Simulation summary

r2SCAN+rVV10 predicts that a full inhibitor layer of FC6H4NH2 (bound by FC6H4NH2 + OH* → C6H5NF* + H2O) on amorphous HfO2 with 6.7 OH/nm² (inhibitor coverage 3.3 nm⁻² (molecules), 1.19 nm² cell) (remark: one patch of a glass that a learned potential made; some protons have moved) has a mean N–Hf bond distance between adsorbate and surface of 2.36 Å, a mean C–Hf bond distance between adsorbate and surface of 2.80 Å, a mean Bader (QTAIM) charge of a molecule's largest adsorbed fragment of -0.49 e and a change in the surface-normal dipole moment per cell compared with the uninhibited surface, positive if its positive end is on the vacuum side of -0.44 e Å.